Calculated properties

Task: estimate the MS1 result for intermetallic Sc2Ag (I4/mmm, no. 139).
Answer: reflectance at 589 nm 51.10 %, refractive index at 589 nm 1.774, extinction coefficient at 589 nm 2.611, refractive index at 193 nm 2.154 and extinction coefficient at 193 nm 1.723

Q: What does PET-OMat-S (machine-learned potential) give for LuIn2BiTe4 (lutetium indium bismuth telluride) (P2/m, no. 10)?
A: The shear modulus (Hill average) is 16.95 GPa, the Young's modulus (Hill average) is 42.23 GPa, the Poisson's ratio (Hill average) is 0.246, the longitudinal speed of sound in a polycrystal is 2.719 km/s, the transverse speed of sound in a polycrystal is 1.579 km/s and the elastic Debye temperature is 160.5 K.

Task: estimate the GGA-PBEsol result for intermetallic Fe3Pd (Immm, no. 71).
Answer: density 9.234 g/cm³, mean distance to the nearest neighbour 2.464 Å, lattice constant a 2.963 Å, lattice constant b 4.100 Å, lattice constant c 8.112 Å and mean distance from the Pd site to its 14 nearest neighbours 2.690 Å

Q: What does GGA-PBEsol give for intermetallic Ta3Pb (I-42m, no. 121)?
A: The bulk modulus is 153 GPa.

Task: estimate the HSE12s result for ZrTiSnS6 (zirconium titanium tin sulfide) (R3, no. 146) (+1% biaxial strain in the (0001) plane).
Answer: theoretical band gap 1.2 eV

Task: estimate the HSE06+D3 result for CSe (Pnma).
Answer: volume 33 Å³/atom

Q: What does GGA-PBEsol give for ordered Mg1.5Zn0.5PbS2Se (P1, no. 1) (-0.75% biaxial strain in the (001) plane)?
A: The theoretical smallest direct gap is 1.911 eV.

Q: What does GGA-PBEsol give for CsMg3CdSb3 (cesium magnesium cadmium antimonide) (Pmm2, no. 25)?
A: The volume is 31 Å³/atom.